K2Y2Se3S in Cm was studied in HSE (remark: doubtful: it includes the strain energy of another functional's geometry), where its ΔH_mix relative to KYS2 (P-3m1) and KYSe2 (P-3m1) equals 4.471 meV atom⁻¹. Within HSE, ordered KYSe0.5S1.5 in Cm (remark: doubtful: it includes the strain energy of another functional's geometry) is found to have a ΔH_mix relative to KYS2 (P-3m1) and KYSe2 (P-3m1) of 4.749 meV atom⁻¹. Within r2SCAN+D3(BJ), KYSeS in C2/m (remark: doubtful: it includes the strain energy of another functional's geometry) is found to have a ΔH_mix relative to KYS2 (P-3m1) and KYSe2 (P-3m1) of 5.979 meV atom⁻¹.